[r²SCAN+rVV10] monoclinic PtPd3Se8 (C2/m, No. 12), neutral palladium vacancy (V_Pd) (site 2 of 2), calculated in a cell of 36 atoms: electronic density of states near the Fermi level (within about 0.4 eV) = 0.330 states/eV per atom
[r2SCAN] Mg4ZnCd3Te8 (C2): harmonic average of the effective mass of holes over crystal directions = 0.349 mₑ, MgZnTe2–MgCdTe2 mixing energy (I-42d endmembers as reference) = 3.302 meV/atom
[r²SCAN+rVV10] NbRhNi2 (Pmmn), (001) surface, 4.6 Å film: electronic density of states near the Fermi level (within about 0.2 eV) = 0.730 states/eV per atom
[PBEsol+DMFT] tetragonal VMoFe2 (P4/mmm, No. 123): maximum dynamically screened moment of a d shell in the paramagnetic state = 0.248 μ_B, largest instantaneous d-shell magnetic moment = 1.807 μ_B, mass enhancement m*/m = 1.400
[r²SCAN+rVV10] orthorhombic Ta3MnSe8 (Imm2, No. 44), substitutional bismuth impurity at the selenium site (Bi_Se) (site 4 of 4), 1-in-16 replacement (remark: not the ground state): a-axis lattice constant = 3.499 Å, b-axis lattice constant = 25.41 Å, length of lattice vector c = 6.038 Å, ⟨d⟩ from the doped site to its 3 NNs = 3.003 Å, ΔV/V (per-atom volumes) = 2.579 %
[MACE-MPA-0 (machine-learned potential)] tetragonal CoPd2 (I4/mmm, No. 139) (remark: without LO-TO splitting): top zone-centre optical mode = 215 cm-1
[HSE06] orthorhombic ordered Hf1.5Zr0.5Co (Pmc2_1, No. 26), substitutional rhodium impurity at the cobalt site (Rh_Co) (next to 5 Hf and 2 Zr), 1-in-8 replacement: electronic density of states near the Fermi level (within about 0.4 eV) = 0.528 states/eV per atom
[HSE06] TiBi2, thin film exposing the (101) face, t ≈ 9 Å, outermost Bi atoms replaced with As: theoretical band gap = 0.00 eV
[BEEF-vdW] monoclinic La4Ag2As4SO (Cm, No. 8) (remark: doubtful: it includes the strain energy of another functional's geometry): La2AgAs2O–La2AgAs2S mixing energy (C2/m endmembers as reference) = 37.67 meV/atom
[r2SCAN] cubic ScMnFe4 (F-43m, No. 216), neutral manganese vacancy (V_Mn), 24 atoms per supercell, pure elements as reference: formation enthalpy = 2.26 eV
[PET-OMat-S (machine-learned potential)] hexagonal Zr6IrBi2 (P-62m, No. 189): single-crystal elastic constant C44 = 57.97 GPa, highest phonon frequency at q = 0 for the cell used in the calculation = 213.1 cm-1, ν_VRH = 0.315, longitudinal sound speed in the polycrystalline material = 4.177 km/s, polycrystalline shear wave velocity = 2.171 km/s, θ_D^el = 254.8 K
[r2SCAN] orthorhombic Mn6FeCo5 (Immm, No. 71) (remark: doubtful: the cell isn't fully relaxed): electronic density of states near the Fermi level (within about 0.4 eV) = 0.647 states/eV per atom, degree of spin polarisation around E_F = 62.91 %, maximum spin magnetic moment on a single atom = 3.212 μ_B
[HSE12s] rhombohedral LiFeO3 (R-3, No. 148), neutral lithium-on-iron antisite defect (Li_Fe), calculated in a cell of 40 atoms (remark: doubtful): theoretical widest band gap in the vicinity of the Fermi level = 0.705 eV
[PBEsol] monoclinic Sc6CN2 (C2/m, No. 12), (100)-oriented surface, 13.7 Å thin film: work function Φ = 2.83 eV
[OFR2] Hf2Si (I4/mcm), Ga substituting for Hf, 1 in 16: electronic density of states near the Fermi level (within about 0.4 eV) = 0.511 states/eV per atom
[PBEsol] orthorhombic URuB4 (Cmmm, No. 65), neutral boron vacancy (V_B) (site 2 of 3), 24 atoms per supercell, pure elements as reference: formation enthalpy = 2.52 eV
[LDA] tetragonal BaWFeP2 (I-4m2, No. 119): theoretical band gap = 0.00 eV
[vdW-DF2] AuSb4Te7 (P-3m1), Bi substituting for Sb (site 2 of 2), 1 in 12 (remark: doubtful: the cells may differ in a second way, such as a distortion that only some of them made, so their differences needn't come from the stated change): electronic density of states near the Fermi level (within about 0.4 eV) = 0.470 states/eV per atom
[r2SCAN] AgCu2Al4 (R-3m), neutral Ag vacancy, 28-atom cell: mean radial displacement of the defect's first coordination shell (positive outward) = -0.022 Å, largest host-atom relaxation distance = 0.047 Å
[HSE06] rhombohedral RbNaTlBi (R3m, No. 160): theoretical direct gap E_g,dir = 1.063 eV
[HSE06] PtTe, thin film exposing the (101) face, t ≈ 14 Å, outermost Te atoms replaced with S: CBM depth below vacuum = 4.93 eV
[SevenNet-0 (machine-learned potential)] hexagonal ordered K0.5Na2.5P (P-6m2, No. 187): atomic volume = 26.4 Å³ per atom
[PBEsol] tetragonal La5PtZn4 (P4/mmm, No. 123): bulk modulus K = 59 GPa
[LDA] monoclinic Ni5Cu3In4 (P2/m, No. 10), neutral copper vacancy (V_Cu) (next to 2 Cu, 4 In and 6 Ni), 24 atoms per supercell, pure elements as reference (remark: doubtful: it includes the strain energy of another functional's geometry): formation enthalpy = 1.27 eV